Within HSE06, Ca4IrRhAg2N2 (space group I4/mmm) is found to have a volume per atom of 19.5 Å3/atom.